Calculations on B on As's site in zinc-blende GaAs (space group F-43m) (charge -2, atom: As with 4 Ga at 2.45 to 2.53 Å, 3.9 Å from the defect) with PBEsol ΔSCF on r2SCAN geometries (remark: such values missed their lab check; one k-point can split like atoms by about 0.3 eV) yield an As 3d core-electron binding energy shift (ΔCEBE) relative to the pristine lattice of -0.53 eV.